{"compound": "H-transfer step from adsorbed MoO(OH) to the Mo(321) surface, MoO(OH)* → MoO2* + H*", "method": "harmonic transition-state theory on optB88-vdW//rev-vdW-DF2", "remark": "the same calculation in rev-vdW-DF2 missed its lab check on barriers", "log10 of the forward rate constant in s⁻¹ (200 °C)": 9.6, "log10 of the forward rate constant in s⁻¹ (300 °C)": 10.2, "log10 of the forward rate constant in s⁻¹ (400 °C)": 10.6, "log10 of the backward rate constant in s⁻¹ (300 °C, per site at unit coverages)": -2.4}
{"compound": "reaction Mo(N(CH3)2)3N* → Mo(N(CH3)2)2N* + N(CH3)2* on Mo/N-terminated β-Mo2N(001)", "method": "harmonic transition-state theory on r2SCAN+rVV10//rev-vdW-DF2", "remark": "the same calculation in rev-vdW-DF2 missed its lab check on barriers", "log10 of the forward rate constant in s⁻¹ (200 °C)": 5.9, "log10 of the forward rate constant in s⁻¹ (300 °C)": 7.2, "log10 of the forward rate constant in s⁻¹ (400 °C)": 8.1, "log10 of the backward rate constant in s⁻¹ (300 °C, per site at unit coverages)": 5.8}
{"compound": "(110) facet of CoAl, Al/Co-terminated, with adsorbed CH3", "system": "supercell area of 0.91 nm²", "method": "r2SCAN+rVV10//rev-vdW-DF2", "remark": "not checked against measurements; a forced packing, past saturation; the energy of spin polarization is rev-vdW-DF2's; the program warned about an electronic state; the slab's lower magnetic state isn't used", "mean adsorption energy per adsorbate (negative if bound) (12.1 per nm²) [eV]": -1.24}
{"compound": "4H-silicon carbide", "system": "Bi incorporated on the Si sublattice, Wyckoff position 2b, coordinated by 4 C at an average distance of 1.89 Å, chemical potentials referenced to the elemental phases (Δμ_i = 0)", "method": "r2SCAN with HSE06 band edges", "remark": "a lower state may be missing; not converged with the cell's size; not checked against measurements", "formation energy with Fermi level in mid gap [eV]": 5.54, "most stable charge with Fermi level in mid gap [e]": 1}
{"compound": "OH-terminated amorphous Al2O3 (7.2 OH nm⁻²)", "system": "reaction GaMe3 → GaMe2* + Me* (GaMe3 = trimethylgallium), surface cell area 1.11 nm²", "method": "rev-vdW-DF2//r2SCAN+rVV10", "remark": "r2SCAN+rVV10 missed its lab check on barriers; one patch of a glass that a learned potential made; other bonds change too; the slab has a lower form", "transition-state energy (relative to the separated reactants) [eV]": 0.50}
{"compound": "Ti5Si3", "space_group": "P63/mcm", "system": "(0001) surface, outer planes as cut: Ti3Si3/Ti2/Ti3Si3/Ti2 at depths of 0.0/1.3/2.6/3.8 Å", "method": "optB88-vdW//rev-vdW-DF2", "remark": "not checked against measurements", "surface energy (at mid-range chemical potentials) [J/m²]": 2.00}
{"compound": "first intermediate in the aqueous cleavage of the Si-Si bond of SiH(OH)-SiH2 in the ring SiH(OH)(SiH2)3 (a cluster model of amorphous silicon) by HF", "system": "3 further explicit waters, etchant at 1 mol/L, associative path; at this point: adduct", "method": "B3LYP-D4/C-PCM", "Si-Si distance (bond to the leaving group) [Å]": 2.541, "Si-F distance (new bond) [Å]": 1.775, "angle between the new bond and the bond to the leaving group [degrees]": 176}
{"compound": "amorphous InGaZnO4", "system": "O atom (neighbours Ga at 1.86 Å (which has 5 O), In at 2.02 Å (6 O), In at 2.11 Å (6 O)), undefected host, quenched structure no. 6, broadening width 1 eV, energies corrected to reproduce the experimental peak in ZnO", "method": "r2SCAN with a full core hole", "remark": "not checked against measurements; a learned potential made the glass", "peak cross-section of the O K-edge absorption (1st of 4 peaks) [Mb]": 0.60, "peak cross-section of the O K-edge absorption (2nd of 4 peaks) [Mb]": 0.97, "peak cross-section of the O K-edge absorption (3rd of 4 peaks) [Mb]": 0.91, "peak cross-section of the O K-edge absorption (4th of 4 peaks) [Mb]": 0.37}
{"compound": "α-cristobalite SiO2(101) with 4.9 Si-H per nm²", "system": "band of the Si-H stretch of SiH bonded to three O (8 modes per cell), 1.6 nm² cell", "method": "rev-vdW-DF2", "remark": "such values missed their lab check in r2SCAN+rVV10", "harmonic wavenumber (intensity-weighted mean) [cm-1]": 2233}
{"compound": "amorphous In-Zn-O with In:Zn = 1:2", "system": "Zn atom (bonded to 4 O; 2.94 Å from the defect) at an O vacancy holding one H (charge +1; as H on metal; the missing O was bonded to 2 In and 2 Zn; nearest metals Zn at 1.9 Å, In at 2.1 Å, In at 2.3 Å, Zn at 2.9 Å and Zn at 3.5 Å)", "method": "LAK on r2SCAN geometries", "remark": "such values missed their lab check; a learned potential made the glass; the sign means little, as η is near 1", "quadrupole coupling C_Q of ⁶⁷Zn [MHz]": -27.4}
{"compound": "the gas-phase reaction [Be(NEt2)2]2 → 2 Be(NEt2)2", "method": "a collision-limit estimate on ωB97M(2)//PBE0-D3(BJ)", "remark": "not checked against measurements", "log10 of an upper bound on the high-pressure rate constant in s⁻¹ (200 °C)": 0.0, "log10 of an upper bound on the high-pressure rate constant in s⁻¹ (300 °C)": 3.9, "log10 of an upper bound on the high-pressure rate constant in s⁻¹ (400 °C)": 6.6}
{"compound": "elementary step Al(CH3)ClI* + * → Al(CH3)I* + Cl* on θ-CuAl2(001) with Al termination", "method": "r2SCAN+rVV10//rev-vdW-DF2", "remark": "the same calculation in rev-vdW-DF2 missed its lab check", "activation barrier from the adsorbed reactant [eV]": 0.41, "energy of the transition state relative to the gas-phase reactant [eV]": -1.39}
{"compound": "interstitial H at the coincidence interface of Al-terminated θ-CuAl2(001) with two sheets of graphene", "system": "one solute in every 1.08 nm², 3:20 surface cells coincident, 15° twist, graphene lattice strained by 3.5% and -0.4%", "method": "RPBE+D4", "remark": "the same calculation in r2SCAN missed its lab check; an idealized interface, with no sites tried inside the graphene", "Rice-Wang change in the work of separation per solute atom (negative if embrittling) (solute on the CuAl2 fracture surface) [eV]": 0.02}
{"compound": "atomic H on the mixed Al/Ir-terminated IrAl(110) surface", "method": "RPBE//rev-vdW-DF2", "remark": "the same calculation in rev-vdW-DF2 missed its lab check", "formation energy (against H2(g)) [eV]": -0.52}
{"compound": "CuAu-I Ga0.5Al0.5As", "system": "Be incorporated on the Ga sublattice, ordered phase of the alloy, optimal growth conditions for incorporation, chemical potentials of -0.1 eV (Be) and -0.6 eV (Ga) relative to their elemental references", "method": "r2SCAN with HSE06 band edges + a hydrogenic model with r2SCAN's band mass", "remark": "not checked against measurements", "formation energy with Fermi level at valence band top (charge 0) [eV]": 0.78}
{"compound": "gaseous Al(vinyl)⁺", "system": "doublet, cation of: vinylaluminium", "method": "ωB97X-D3(BJ)", "zero-point energy [eV]": 1.115, "lowest harmonic wavenumber [cm-1]": 206, "highest harmonic wavenumber [cm-1]": 3226}
{"compound": "bare W(110)", "system": "F atom (in C4F3; bonded to C; one of 3 alike) of reacted hexafluorobutadiene (split into 3 × F (on W) and C4F3 (on W)), coverage 0.88 per nm²", "method": "r2SCAN ΔSCF on r2SCAN+rVV10 geometries", "remark": "its lab check passed, but had no case like this; other products may be lower", "core-level F 1s binding energy (from the Fermi level, calibrated to one measured line) [eV]": 685.58}
{"compound": "HCl on clean GaP(110)", "system": "coverage 0.80 per nm², reacted: split into Cl (on Ga) and H (on P), 1 Cl-H bond opened", "method": "ωB97M-V//r2SCAN+rVV10", "remark": "the same calculation in r2SCAN+rVV10 missed its lab check; other products may be lower", "reactive adsorption energy from the gas (negative if exothermic) [eV]": -1.37}
{"compound": "Hf-doped wurtzite AlN with Hf on 6.25% of cation sites and charge-compensating vacancies on 2.08% of cation sites", "system": "(0001)-oriented film at +2% biaxial strain, single Al44Hf3N48 special quasirandom structure, monodomain", "method": "LDA", "remark": "the same calculation in r2SCAN+rVV10 missed its lab check", "piezoelectric constant d33,f of a clamped film (along its normal) [pm/V]": 10.06}
{"compound": "an intermediate of the gas-phase ligand exchange Pt(CH2CHCH2)2 + AlCl3 → Pt(CH2CHCH2)Cl + Al(CH2CHCH2)Cl2", "system": "singlet, with both the old and the new bonds", "method": "ωB97X-D3(BJ)", "Al-C distance (bond that the reaction forms) [Å]": 1.98, "Al-C Mayer bond order (bond that the reaction forms)": 0.96}
{"compound": "gaseous GeCl3(OCH2CF3)", "system": "name: trichloro(2,2,2-trifluoroethoxy)germane", "method": "ωB97X-D3(BJ)", "shortest Ge-Cl distance (center to ligand) [Å]": 2.105, "longest Ge-Cl distance (center to ligand) [Å]": 2.115, "Ge-O distance [Å]": 1.753, "smallest Cl-Ge-Cl angle [degrees]": 109, "largest Cl-Ge-Cl angle [degrees]": 110, "smallest Cl-Ge-O angle [degrees]": 106}
{"compound": "reaction SiCH3* → CH3* + Si* on Co/Si-terminated CoSi(100) precovered with 7.7 O per nm²", "system": "supercell area of 1.17 nm²", "method": "optB88-vdW//rev-vdW-DF2", "remark": "the same calculation in rev-vdW-DF2 missed its lab check on clean surfaces' barriers; the layer has a lower arrangement that the search missed; the surface itself rearranges; counts from the reactant's rearranged layer", "energy of the transition state less that on the clean surface, both relative to the gas [eV]": 0.24}
{"compound": "bare W(110) versus amorphous Si3N4 with 4.3 NH2 and 4.3 NH per nm²", "system": "initial uptake of methoxo(methyl)bis(methylcyclopentadienyl)hafnium after the inhibitor butanal (100 Pa; a full layer wherever it stays), precursor at 10 Pa", "method": "transition-state theory on rev-vdW-DF2//r2SCAN+rVV10 (no better than guessing on published processes)", "remark": "this method missed its lab check on sticking probabilities; first steps on ideal surfaces, not a film's selectivity; one patch of a glass that a learned potential made; the slab has a lower form; this approach missed its lab check on selectivity; uptake on W(110) may be too high", "log10 of the uptake rate on W(110) over that on Si3N4 (150 °C)": -12.0, "log10 of the uptake rate on W(110) over that on Si3N4 (250 °C)": -9.6, "log10 of the uptake rate on W(110) over that on Si3N4 (350 °C)": -7.9}
{"compound": "amorphous Si3N4 with 4.3 NH2 and 4.3 NH per nm²", "system": "reaction N-H* + MoO2Cl2 → N-MoO2Cl* + HCl at a full inhibitor layer of 1,2,4-triazole (bound by triazole + NH2* → C2H2N3* + NH3; 3.4 per nm²), 1.16 nm² cell", "method": "rev-vdW-DF2//r2SCAN+rVV10", "remark": "not checked against measurements; its edge-sharing tetrahedra may be unusually reactive; one patch of a glass that a learned potential made; the slab has a lower form", "transition-state energy (relative to the separated reactants) [eV]": 0.60, "activation barrier (from the adsorbed state) [eV]": 1.69}